Calculated properties

| Formula | Symmetry | Functional | Formation enthalpy [eV atom⁻¹] |
|---|---|---|---|
| ScNbRuIn | P4mm | PET-MAD-S 1.6 (machine-learned potential) | -0.4 |